Calculated properties

- ZnO(10-10) (wurtzite, P6_3mc, bare surface), ligand transfer O* + POCl3 → O-POCl2* + Cl*, which hands Cl to a top Zn atom (originally bonded to 3 O), 1.34 nm² slab cell: r2SCAN+rVV10 (remark: not checked against measurements) activation energy from the adsorbed state 0.21 eV, saddle-point energy relative to the separated reactants -0.89 eV, activation barrier in the reverse direction 2.60 eV
- (101) face of α-cristobalite (SiO2) bearing 4.9 single silanols (≡Si–OH) per square nanometre, reaction Y-O-H* + LaCp3 → Y-O-La(C5H5)2* + CpH (next cycle's ligand exchange; following O-H* + YCp3 → O-Y(C5H5)2* + CpH and then O-Y(C5H5)2* + H2O → O-Y(C5H5)(OH)* + CpH and then O-Y(C5H5)(OH)* + H2O → O-Y(OH)2* + CpH; the grafted Y is bonded to three O and one OH of the surface), A_cell = 1.63 nm²: RPBE//r2SCAN+rVV10 (remark: r2SCAN+rVV10 missed its lab check on barriers; a surface group had already gained or lost an atom, unlike in the equation; the starting fragment isn't quite the equation's) activation energy from the adsorbed state 0.98 eV, saddle-point energy relative to the reactant asymptote 0.53 eV, E(TS) − E(adsorbed products) 0.31 eV, overall activation energy (maximum energy increase from any state to any later state, including desorption) 0.98 eV
- hydroxylated α-Al2O3(0001), with 15.3 bridging OH per nm², reaction O-H* + O-Sn(OH)3* → (O)2Sn(OH)2* + H2O (condensation; following O-H* + SnCl4 → O-SnCl3* + HCl and then O-SnCl3* + H2O → O-SnCl2(OH)* + HCl and then O-SnCl2(OH)* + H2O → O-SnCl(OH)2* + HCl and then O-SnCl(OH)2* + H2O → O-Sn(OH)3* + HCl; the grafted Sn is bonded to one O and two OH of the surface), 1.37 nm² cell: HSE06-D3(BJ)//r2SCAN+rVV10 (remark: not checked against measurements; a higher saddle may lie on the way) reaction barrier 0.62 eV, E(TS) − E(adsorbed products) 0.21 eV, overall activation energy (maximum energy increase from any state to any later state, including desorption) 1.41 eV
- clean (110)-oriented GaP surface, reaction GeH4(g) → GeH3* + H* (dissociative adsorption; GeH3 goes to the Ga atom and H to the P atom) at two bonded surface atoms (bare Ga and bare P), A_cell = 1.25 nm²: rev-vdW-DF2//r2SCAN+rVV10 (remark: r2SCAN+rVV10 missed its lab check on barriers) activation energy from the adsorbed state 1.17 eV, saddle-point energy relative to the reactant asymptote 0.82 eV, barrier ΔE‡ to the back reaction 0.95 eV, maximum cumulative rise in energy from any state to a later one on the reaction profile, net of any dips 1.17 eV
- otherwise H-covered diamond(111), reaction SiH3* → SiH2* + H* (decomposition of an adsorbed fragment; the group's H moves to a surface C atom that is two bonds from its site) at two neighbouring top atoms (C-SiH3 and bare C), 0.88 nm² cell: r2SCAN+rVV10 (remark: this method missed its lab check on barriers) reaction barrier 0.50 eV, barrier ΔE‡ to the back reaction 0.90 eV
- otherwise chlorine-terminated Si(001)-2×1 surface, reaction I* + H* → HI(g) (recombinative desorption) at the two atoms of one dimer (Si-I and Si-H), A_cell = 2.36 nm²: rev-vdW-DF2//r2SCAN+rVV10 (remark: r2SCAN+rVV10 missed its lab check on barriers; the saddle may be that of another motion) reaction barrier 2.19 eV, E(TS) − E(adsorbed products) 0.12 eV, overall activation energy (maximum energy increase from any state to any later state, including desorption) 2.88 eV
- (110) RuAl with 4.0 F nm⁻² on its terrace, etch step *RuF + *F → RuF2(g) (the Ru is an adatom, and takes F from the terrace), 1.00 nm² slab cell: rev-vdW-DF2//r2SCAN+rVV10 (remark: not checked against measurements; its electronic state is in doubt; r2SCAN+rVV10's magnetism here may be an artefact) kinetic barrier 1.16 eV, reverse reaction barrier with the products still adsorbed 0.04 eV
- bare a-InGaZnO4, reaction WF6 → WF5* + F* (dissociative adsorption), A_cell = 1.16 nm²: r2SCAN+rVV10 (remark: this method missed its lab check on barriers; a lower path may exist; one patch of a glass that a learned potential made; other bonds change too) ETS − EIS (activation barrier from the start of the path) 0.21 eV, saddle-point energy relative to the reactant asymptote -2.25 eV, barrier ΔE‡ to the back reaction 0.34 eV
- InAs (110) surface, otherwise clean, reaction C2H5* + H* → C2H6(g) (recombinative desorption) at two bonded surface atoms (In-C2H5 and As-H), in-plane supercell area 1.57 nm²: r2SCAN+rVV10 (remark: this method missed its lab check on barriers) ΔE‡ 1.42 eV, reverse activation barrier measured from the adsorbed final state 2.16 eV
- otherwise bare GaAs(111)A-(2 × 2) surface, reaction C(CH3)3* → H* + CH2C(CH3)2(g) (β-hydride elimination; the group's β H atom goes to a surface As atom that is bonded to its site) at two bonded surface atoms (Ga-C(CH3)3 and bare As), in-plane supercell area 1.66 nm²: r2SCAN+rVV10 (remark: not checked against measurements) ΔE‡ 1.93 eV, reverse activation barrier measured from the adsorbed final state 0.47 eV
- a-SiO2 with OH:Si = 1:6 (Si36O75H6 cell), reaction Si-OH + HBr → Si-Br + H2O of one molecule with one Si-OH bond, at a representative 1.61 Å Si–O bond, with the attacked Si coordinated by 4 O, and the leaving O by 1 H and 1 Si at 121° to that bond: r2SCAN+rVV10 (remark: barely checked against measurements; the glass is a bond-switching model; probably about 0.2 eV too low, to judge by coupled cluster on molecules; the highest of 2 saddles; a higher saddle may lie on the way) activation energy Ea from the lowest-energy pre-reaction state at the bond 1.41 eV
- non-crystalline Si3N4 with surface concentrations [NH2] = 4.3 nm⁻² and [NH] = 4.3 nm⁻², etch step (*N)2SiF2 + HF(g) + NH3(g) → (*N)SiF3 + *NH + NH3(g) (HF breaking the Si-N back bond, with NH3 as the proton's relay; once the site has reacted with 1 HF), Si site with initial bond lengths Si-F 1.59, 1.61 Å and Si-N 1.73, 1.75 Å, breaking the 1.75 Å bond, 1.16 nm² cell: HSE06-D3(BJ)//r2SCAN+rVV10 (remark: r2SCAN+rVV10 missed its lab check on barriers; a lower path may exist; a proton is already shared or passed in the adsorbed state; its edge-sharing tetrahedra may be unusually reactive; one patch of a glass that a learned potential made; one site of one small amorphous model; the surface is metastable, as it has a lower form) activation energy from the adsorbed state 1.52 eV
- 2×1-reconstructed Ge(100) with each dimer atom terminated by one H, reaction Ge-H* + Ti(OiPr)4 → Ge-Ti(OiPr)3* + iPrOH (ligand exchange on a hydrogen-ended surface), in-plane supercell area 1.28 nm²: HSE06-D3(BJ)//r2SCAN+rVV10 with a ωB97M-V cluster correction (remark: not checked against measurements; crowded by its periodic images; the saddle may be that of another motion) activation energy from the adsorbed state 0.93 eV, ΔETS with reactants at infinite separation as reference -0.02 eV, reverse activation barrier measured from the adsorbed final state 0.51 eV
- Si0.5Ge0.5(100) in which every dimer has its Si capped by OH and its Ge by H, on alternate sides of the row, etch step (*Ge)(*GeH)(*Si)Si(OH) + HF(g) + HF(g) → (*Ge)(*GeH)(*Si)SiF + HF(g) + H2O(g) (HF replacing OH, with a second HF as the proton's relay), initial first coordination shell of one Si: O, Si, Ge and Ge at 1.66, 2.37, 2.39 and 2.46 Å respectively, in-plane cell area 1.22 nm²: RPBE//r2SCAN+rVV10 (remark: r2SCAN+rVV10 missed its lab check on barriers; one random arrangement of the alloy) activation energy from the adsorbed state 0.89 eV, saddle-point energy relative to the separated reactants 0.40 eV, reverse reaction barrier with the products still adsorbed 1.05 eV, overall energy barrier, desorption included (largest energy rise from any state to any later state) 0.89 eV
- hydroxylated bixbyite In2O3(111), with 3.4 bridging OH per nm², reaction O-H* + Sn(tBu)(NMe2)3 → O-Sn(tBu)(NMe2)2* + HNMe2 (first ligand exchange), 1.78 nm² cell: r2SCAN+rVV10 (remark: this method missed its lab check on barriers) activation energy from the adsorbed state 0.07 eV, ΔETS with reactants at infinite separation as reference -1.79 eV, reverse activation barrier measured from the adsorbed final state 0.12 eV
- amorphous Nb2O5, reaction Nb-O + H2S → Nb-SH + H-O of one molecule with one Nb-O bond, at the bond with the lowest transition state found: PBE0-D3(BJ) on r2SCAN+rVV10 geometries (remark: barely checked against measurements; a learned potential made the glass; probably about 0.2 eV too low, to judge by coupled cluster on molecules; the search is unsure in glasses with a metal; the molecule may have easier ways to react; the attacked bond doesn't fully break; a higher saddle may lie on the way) activation energy Ea from the lowest-energy pre-reaction state at the bond 0.19 eV
- (110)-oriented IrO2 with a clean surface, etch step *Ir + *OH + HF(g) → *Ir-F + H2O(g) (HF turning OH into H2O; once the site has reacted with 1 HF), 1.20 nm² slab cell: r2SCAN+rVV10 (remark: not checked against measurements; the saddle covers only part of the step) activation energy from the adsorbed state 0.12 eV, saddle-point energy relative to the separated reactants -1.10 eV
- H-covered diamond(111), reaction Cl(g) + H* → HCl(g) (abstraction by a radical) at a surface C atom, 0.88 nm² cell: RPBE//r2SCAN+rVV10 (remark: r2SCAN+rVV10 missed its lab check on barriers; no saddle was found) activation energy from the adsorbed state 0.80 eV
- otherwise H-covered Ge(001)-2×1, reaction Si3H8(g) → Si2H5* + SiH3* (dissociative adsorption; Si2H5 goes to the Ge atom and SiH3 to the Sn atom) at the two atoms of one dimer (bare Ge and bare Sn), 2.56 nm² cell: RPBE//r2SCAN+rVV10 (remark: r2SCAN+rVV10 missed its lab check on barriers; one fragment hasn't reached its own site) activation energy from the adsorbed state 0.71 eV, ΔETS with reactants at infinite separation as reference 0.94 eV, maximum uphill energy along the reaction pathway, from any state to any later one 0.94 eV
- HfF4(100), ligand transfer F* + SiI4 → I* + SiFI3, which hands I to a top Hf atom (originally bonded to 6 F), 1.52 nm² cell: RPBE//r2SCAN+rVV10 (remark: r2SCAN+rVV10 missed its lab check on barriers) activation energy from the adsorbed state 1.47 eV, saddle-point energy relative to the separated reactants 1.97 eV, reverse reaction barrier with the products still adsorbed 1.11 eV
- glassy ZnSnO3, reaction Zn-O + H2O → Zn-OH + H-O of one molecule with one Zn-O bond, one typical reaction site, bond length 1.99 Å, first shell of the attacked Zn: 4 O, of the leaving O: 4 Zn at 90°, 109° and 113° to the bond: rev-vdW-DF2 on r2SCAN+rVV10 geometries (remark: barely checked against measurements; a learned potential made the glass; other bonds change too; probably about 0.2 eV too low, to judge by coupled cluster on molecules; the search is unsure in glasses with a metal; includes the molecule's move from another atom, where it may react more easily) activation energy Ea from the lowest-energy pre-reaction state at the bond 2.08 eV
- TiN(111), with a full layer of NH in the places of the next N, reaction N-H* + SiCl4 → N-SiCl3* + HCl (first ligand exchange), 0.93 nm² cell: RPBE//r2SCAN+rVV10 (remark: r2SCAN+rVV10 missed its lab check on barriers; a higher saddle may lie on the way) activation energy from the adsorbed state 2.02 eV, ΔETS with reactants at infinite separation as reference 2.24 eV, reverse activation barrier measured from the adsorbed final state 1.91 eV, overall activation energy, largest rise from any state to a later one, with desorption included 2.24 eV
- clean (001)-oriented slab of monoclinic WO3, etch step CHF3(g) → CHF2 (on 1 O) + F (on 1 W) (CHF3 breaking its C-F bond), 1.08 nm² slab cell: rev-vdW-DF2//r2SCAN+rVV10 (remark: not checked against measurements; a lower path may exist) activation energy from the adsorbed state 1.58 eV, saddle-point energy relative to the separated reactants 1.20 eV, activation barrier in the reverse direction 1.54 eV, effective activation energy Ea,eff (largest uphill climb from any state to a later one) 1.58 eV
- Ag(111) clean surface, reaction MoCl5 → MoCl4* + Cl* (dissociative adsorption), in-plane supercell area 1.15 nm²: rev-vdW-DF2//r2SCAN+rVV10 (remark: r2SCAN+rVV10 missed its lab check on barriers) activation energy from the adsorbed state 0.38 eV, ΔETS with reactants at infinite separation as reference -1.58 eV, ΔE‡_rev 0.28 eV
- pristine (001) facet of monoclinic-phase ZrO2, etch step (*Cl)3(*O)(*OH)ZrCl → the surface without it + ZrCl4(g) (ZrCl4 leaving; once the site has reacted with 4 HCl), A_cell = 1.07 nm²: HSE06-D3(BJ)//r2SCAN+rVV10 (remark: not checked against measurements; the products lie above the transition state; the saddle covers only part of the step; the surface is metastable, as it has a lower form) E_act 2.04 eV, overall activation energy (maximum energy rise from any state to any later state, desorption included) 3.03 eV
- hydroxylated monoclinic HfO2(001), with 7.6 bridging OH per nm², reaction O-H* + O-GaMe2* → (O)2GaMe* + CH4 (later ligand exchange; following O-H* + GaMe3 → O-GaMe2* + CH4; the grafted Ga is bonded to two O of the surface), 1.06 nm² cell: rev-vdW-DF2//r2SCAN+rVV10 (remark: r2SCAN+rVV10 missed its lab check on barriers; may be largely strain) reaction barrier 1.51 eV, E(TS) − E(adsorbed products) 1.41 eV
- glassy SnO2, reaction Sn-O + CH3OH → Sn-OCH3 + H-O of one molecule with one Sn-O bond, at the bond with the most stable TS found: PBE0-D3(BJ) on r2SCAN+rVV10 geometries (remark: barely checked against measurements; a learned potential made the glass; probably about 0.2 eV too low, to judge by coupled cluster on molecules; the search is unsure in glasses with a metal; the molecule may have easier ways to react; the attacked bond doesn't fully break; includes the molecule's move from another atom, where it may react more easily) activation energy Ea from the lowest-energy pre-reaction state at the bond 0.77 eV
- Si-rich a-SiN:H with 13 at.% H (Si52N56H16 model), reaction Si-N + HBr → Si-Br + H-N of one molecule with one Si-N bond, at the bond with the most stable TS found: rev-vdW-DF2 on r2SCAN+rVV10 geometries (remark: barely checked against measurements; the glass is a bond-switching model; probably about 0.2 eV too low, to judge by coupled cluster on molecules; the molecule may have easier ways to react; the attacked bond doesn't fully break) activation energy Ea from the lowest-energy pre-reaction state at the bond 0.05 eV
- InN (10-10) surface, otherwise clean, reaction Ga(CH3)2* + H* → GaCH3* + CH4(g) (elimination from an adsorbed fragment; the group's CH3 leaves with the other site's H) at two bonded surface atoms (In-H and N-Ga(CH3)2), in-plane supercell area 1.61 nm²: HSE06-D3(BJ)//r2SCAN+rVV10 (remark: not checked against measurements; a carrier lies partly on the slab's underside; the surface rearranged as it relaxed) ΔE‡ 2.01 eV
- AlN(10-10) surface without adsorbates, reaction Mg(C5H5)2(g) → MgC5H5* + C5H5* (dissociative adsorption; MgC5H5 goes to the Al atom and C5H5 to the N atom) at two top atoms that face each other across a trough (bare Al and bare N), in-plane supercell area 1.23 nm²: HSE06-D3(BJ)//r2SCAN+rVV10 (remark: r2SCAN+rVV10 missed its lab check on barriers; a higher saddle may lie on the way; a lower path may exist; crowded by its periodic images; the saddle covers only part of the step) activation energy from the adsorbed state 3.88 eV, ΔETS with reactants at infinite separation as reference -0.07 eV
- clean Si(001)-2×1 whose outermost atomic layer is Ge, reaction Sb (second layer) + Ge (top layer) → Sb (top layer) + Ge (second layer) (direct exchange between the top two layers; the two bonded atoms swap places directly, with no adatom or vacancy to help), in-plane supercell area 2.36 nm²: rev-vdW-DF2//r2SCAN+rVV10 (remark: not checked against measurements; its electronic state is in doubt) activation energy (largest minimum-to-saddle rise) 0.90 eV, reverse barrier (largest rise from a minimum to a saddle) 1.43 eV
- W(110) clean surface, reaction TiCl2* → TiCl* + Cl* (further dissociation; following TiCl4 → TiCl3* + Cl* and then TiCl3* → TiCl2* + Cl*; the grafted Ti is bonded to four W of the surface), in-plane supercell area 1.13 nm²: rev-vdW-DF2//r2SCAN+rVV10 (remark: not checked against measurements) ΔE‡ 0.69 eV, ΔE‡_rev 0.02 eV